Q: What does DFT-HSE06 give for a (001)-oriented surface of sodium ruthenium lead oxide NaRuPb2O6 in P21/c, #14 (4.0 Å thick layer)?
A: The calculated bandgap is 1.6 eV.

Task: estimate the HISS result for the Lu-Pd compound LuPd4 in I4/m, #87.
Answer: calculated bandgap 0.0 eV

Task: estimate the DFT-HSE06 result for the yttrium palladium germanide YPdGe2 in Cmcm, #63.
Answer: calculated bandgap 0.0 eV

In experiments on Mo2BC (Cmcm), the band gap is 0 eV (a metal, no gap).
Task: estimate the DFT-PBEsol result for molybdenum boron carbide in Cmcm, #63.
Answer: calculated bandgap 0.0 eV